Computed values

the electron-induced dipolar dissociation of gaseous IrOCl4 into Cl⁻ and IrOCl3⁺ was studied in B2GP-PLYP-D3(BJ)//ωB97X-D3(BJ) (remark: not checked against measurements), where its thermochemical threshold energy at 0 K equals 7.86 eV.
dissociative ionization of gas-phase WF5Cl by electron impact to give WF5⁺ + Cl + 2e⁻ was studied in PBE0-D3(BJ)//ωB97X-D3(BJ) (remark: not checked against measurements), where its thermochemical threshold energy at 0 K equals 12.29 eV.
Within r²SCAN-D4//ωB97X-D3(BJ), the gas-phase dissociative ionization e⁻ + ZnEt(SMe) → ZnEt⁺ + SMe + 2 e⁻ (remark: not checked against measurements) is found to have a thermochemical threshold energy at 0 K of 10.32 eV.
Within r²SCAN-D4//ωB97X-D3(BJ), the CO⁺ + W(C6H6)(CO) + 2e⁻ fragmentation channel of gas-phase W(C6H6)(CO)2 under electron impact (remark: not checked against measurements) is found to have a thermochemical threshold energy at 0 K of 16.61 eV.
the gas-phase dissociative electron attachment e⁻ + YEtCl2 → YCl2⁻ + C2H5 was studied in PBE0-D3(BJ)//ωB97X-D3(BJ) (remark: not checked against measurements), where its thermochemical threshold energy at 0 K equals 1.35 eV.
dissociative ionization of gas-phase HfF(NH2) by electron impact to give Hf(NH2)⁺ + F + 2e⁻ was studied in B2GP-PLYP-D3(BJ)//ωB97X-D3(BJ) (remark: not checked against measurements; the spin-orbit correction may lower a closed shell slightly too much), where its thermochemical threshold energy at 0 K equals 13.15 eV.
Within CCSD(T)//ωB97X-D3(BJ), the gas-phase dissociative electron attachment e⁻ + PbMe2 → PbMe + CH3⁻ (remark: not checked against measurements) is found to have a thermochemical threshold energy at 0 K of 1.83 eV.
Within r²SCAN-D4//ωB97X-D3(BJ), the gas-phase dissociative electron attachment e⁻ + SeH(iPr) → SeH + iPr⁻ (remark: not checked against measurements) is found to have a thermochemical threshold energy at 0 K of 2.78 eV.
dissociative ionization of gaseous TaCl5(C2H4) into TaCl4(C2H4) + Cl⁺ + 2 e⁻ by electron impact was studied in r²SCAN-D4//ωB97X-D3(BJ) (remark: not checked against measurements), where its thermochemical threshold energy at 0 K equals 16.51 eV.
Within ωB97M-V//ωB97X-D3(BJ), the gas-phase dissociative ionization e⁻ + Ru(allyl)Br(CO)2 → Ru(allyl)(CO)2 + Br⁺ + 2 e⁻ (remark: not checked against measurements) is found to have a thermochemical threshold energy at 0 K of 14.23 eV.
the gas-phase dissociative ionization e⁻ + Ru(Me-amd)2(CO) → Ru(Me-amd)(CO) + Me-amd⁺ (rearranged) + 2 e⁻ (Me-amd: N,N'-dimethylacetamidinato) was studied in B2GP-PLYP-D3(BJ)//ωB97X-D3(BJ) (remark: not checked against measurements), where its thermochemical threshold energy at 0 K equals 11.93 eV.
P⁺ production in the gas phase through e⁻ + PO → P⁺ + O + 2e⁻ was studied in ωB97M-V//ωB97X-D3(BJ) (remark: not checked against measurements), where its thermochemical threshold energy at 0 K equals 16.48 eV.